First-principles data

tetragonal B2 Ta2 V1 (No. 127) was studied in DFT (r2SCAN), where its crystallographic density Dx equals 12.41 g/cc, its energy relative to competing phases equals -49 meV atom⁻¹, its cohesive energy (E_coh) equals 7.41 eV/atom and its total DOS at the Fermi energy equals 0.29 per eV per atom.
Within r²SCAN's bands fitted to HSE06's (with spin-orbit coupling), orthorhombic Ba1 Nb2 Te4 (No. 57) (temperature: 600, bands: hse06, carriers: holes, doping: 19) is found to have a band-gap energy of the bands employed, from HSE06 with spin-orbit coupling (SOC) of 0.83 eV.